Calculated properties

Co3 Ni5 Ru2 (P-6m2, hexagonal); SevenNet-0 (machine-learned potential); volume per atom: 11.6 A^3/atom
Ag2TiWO6 (R3); LDA+U (remark: doubtful); hole effective mass (harmonic mean over directions): 1.891 m_e
Mo1 O12 W3 (Cm, monoclinic); HSE06@PBE; calculated energy band gap: 2.79 eV
Al1 N1 (Fm-3m, cubic); DFT (PBE); formation energy per atom: -1.25 eV atom⁻¹ [measured: Al1 N1 (wurtzite, P63mc): formation enthalpy = -318.4 kJ/mol, or -1.65 eV/atom (300 K)]